First-principles data

beta-dicalcium silicate in P21/c, No. 14 / r²SCAN (remark: with a line 94% as strong at 975 cm⁻¹) / strongest infrared line between 770 and 1250 cm⁻¹ 900 cm⁻¹